First-principles data

initially bare monoclinic HfO2(-111), then modified (O replaced by S: 0.8 per nm²), recoil ejection of Hf from the surface, kick along the outward normal to the Hf atom, which has 5 Hf-O and 1 Hf-S bonds to the surface and lies 1.13 Å below the highest atom, 1.31 nm² cell at 0 K, one trajectory after a recoil of 17.93 eV, the departing fragment being the kicked atoms with any ligands that hung on them, less any that have broken away by r2SCAN molecular dynamics => magnetic moment within the departing fragment's atomic spheres (at 129.43 fs) 0.00 μB, magnetic moment within the departing fragment's atomic spheres (at 170.8 fs) 0.00 μB, magnetic moment within the departing fragment's atomic spheres (at 231.33 fs) 0.00 μB, magnetic moment within the departing fragment's atomic spheres (at 284.56 fs) 0.00 μB
Si vacancy with N in place of C beside it near the interface of SiO2 on the polar faces of 4H-SiC, 4H-SiC(0001) Si-face/SiO2, interface no. 1, 3.2 Å on the semiconductor side by hybrid DFT (HSE06) (remark: one site in one model; a broken-symmetry spin state) => net spin moment (charge state 0) 1 μB, largest Hirshfeld spin of one atom, on C (charge state 0) 0.63 μB
β-Si3N4(0001) with 6.0 NH2 and 6.0 NH per nm², band of the N-H stretch of weakly hydrogen-bonded NH bonded to two Si (the higher in wavenumber of 2 such; one mode per cell) at the reacting site before the step N-HfCl3* + NH3 → N-HfCl2(NH2)* + HCl (earlier: HfCl4 binds at N-H and loses Cl as HCl), 1.5 nm² cell by DFT (PBEsol) (remark: not checked against measurements) => infrared intensity (per cell, field normal to the surface) 15 km/mol
amorphous mixed oxide of indium, gallium and zinc in the atomic proportions 5:1:3, metal with a share of the trapped electrons at an O vacancy holding one H (charge -1; with two electrons trapped on metals) by HSE06 ΔSCF on r2SCAN geometries (remark: not checked against measurements; a learned potential made the glass; without the cell's charged background, about 0.2 eV higher per unit of positive charge; most sites may ionize in a larger cell; most sites are probably less stable than at charge +1) => core-level Ga 2p binding-energy shift (relative to its element's mean in the defect-free film, mean over 4 sites where that is Ga) -0.41 eV, core-level Ga 2p binding-energy shift (relative to its element's mean in the defect-free film, lowest of 4 sites where that is Ga) -0.78 eV, core-level Ga 2p binding-energy shift (relative to its element's mean in the defect-free film, highest of 4 sites where that is Ga) -0.14 eV, core-level In 3d binding-energy shift (relative to its element's mean in the defect-free film, mean over 30 sites where that is In) -0.39 eV, core-level In 3d binding-energy shift (relative to its element's mean in the defect-free film, lowest of 30 sites where that is In) -0.72 eV, core-level In 3d binding-energy shift (relative to its element's mean in the defect-free film, highest of 30 sites where that is In) 0.01 eV
pristine Mo(110), C atom (bonded to 3 H and C; one of 6 alike) of intact adsorbed Mo(NtBu)2(NMe2)2, adsorbed at an areal density of 0.65/nm² by RPBE ΔSCF on r2SCAN+rVV10 geometries (remark: not checked against measurements; at best metastable, as a reacted form is lower) => core-level C 1s binding-energy shift (relative to C bonded to 3 H and C in gaseous Mo(NtBu)2(NMe2)2, after adding the adsorbate-free surface's work function) -0.71 eV
a-InGaO (In:Ga = 1:1), Ga atom (with a share of the trapped electrons; neighbours O at 1.91, 1.93 and 1.98 Å; nearest metal Ga at 2.45 Å; 2.26 Å from the defect) at an O vacancy holding one H (charge -1; as H on metal; the missing O was bonded to 2 In and 2 Ga; nearest metals Ga at 2.3 Å, In at 2.3 Å, Ga at 2.5 Å, In at 2.7 Å and Ga at 2.8 Å) by LAK ΔSCF on r2SCAN geometries (remark: not checked against measurements; a learned potential made the glass; it may ionize in a larger cell; metals trap two of the electrons, and in HSE06 such forms are almost never as stable as charge +1; without the cell's charged background, about 0.2 eV higher per unit of positive charge) => core-level Ga 2p binding-energy shift (relative to its element's mean in the defect-free film) -1.03 eV
alpha-Al2O3 in R-3c, no. 167, pair made of Cl substituting for O and Cl substituting for O, charge +1, spin 1/2, about C1 symmetry, nucleus: Cl with 3 Al at 2.13 to 2.28 Å, part of the defect, 2.86 Å from the atom with the most spin by DD-PBE0 on HSE06 geometries (remark: this charge is never the stable one; the isotropic part lacks core polarization) => isotropic ³⁵Cl hyperfine coupling a 1.88 MHz, axial ³⁵Cl hyperfine coupling b (A∥ = a + 2b) 0.15 MHz
subsurface interstitial B under the Si-terminated PtSi(011) surface, axes b < a < c, 1.3 B atoms/nm², most stable site up to 2.37 Å deep by BEEF-vdW on rescaled rev-vdW-DF2 geometries (remark: the same calculation in rev-vdW-DF2 missed its lab check on pure metals; a host atom moved far off its site) => absorption energy (B taken from gaseous BH3 minus 3/2 H2, negative if exothermic) 0.94 eV
amorphous mixed oxide of indium, gallium and zinc in the atomic proportions 3:1:1, O atom (bonded to 2 In and 1 Ga; 2.82 Å from the defect) at an O vacancy holding one H (charge -1; as H on metal; the missing O was bonded to 2 In and 2 Zn; nearest metals Zn at 1.9 Å, In at 2.2 Å, In at 2.3 Å, Zn at 2.3 Å and Zn at 3.0 Å) by DFT (r2SCAN) (remark: such values missed their lab check; a learned potential made the glass; it may ionize in a larger cell; metals trap two of the electrons, and in HSE06 such forms are almost never as stable as charge +1) => quadrupole coupling C_Q of ¹⁷O 2.66 MHz, field-gradient asymmetry η 0.71
Ag in place of one Ta atom 3.3 Å below the N-terminated ε-TaN(10-11) surface by rev-vdW-DF2 => height of Ag above the clean surface's top atoms -3.21 Å, displacement of Ag from the lattice site 0.12 Å, distance from Ag to the nearest N 2.17 Å, distance from Ag to the nearest Ta 2.87 Å, Bader charge of Ag 0.17 e, largest displacement of a host atom 0.17 Å
reaction SiHCl3* → SiHCl2* + Cl* on Si-terminated NiSi2(111) precovered with 1.7 PF3 per nm², periodic surface cell of 1.15 square nanometres by harmonic transition-state theory on rev-vdW-DF2 (remark: this method missed its lab check on clean surfaces' barriers; DFT didn't follow the whole path) => log10 of the forward rate constant in s⁻¹ (200 °C) 7.5, log10 of the forward rate constant in s⁻¹ (300 °C) 8.4, log10 of the forward rate constant in s⁻¹ (400 °C) 9.0, log10 of the reaction probability per collision from the gas (300 °C, if the layer doesn't block it) -4.1
Zr(CH3)2* dissociation to Zr(CH2)(CH3)* + H* on the (110) face of Al-terminated D0₂₃ (ZrAl3-type) ZrAl3 by harmonic transition-state theory on rev-vdW-DF2 (remark: this method missed its lab check on barriers; the barrier may be too low, as DFT didn't follow the whole path) => log10 of the forward rate constant in s⁻¹ (200 °C) 4.3, log10 of the forward rate constant in s⁻¹ (300 °C) 5.8, log10 of the forward rate constant in s⁻¹ (400 °C) 6.9, log10 of the backward rate constant in s⁻¹ (300 °C, per site at unit coverages) 6.2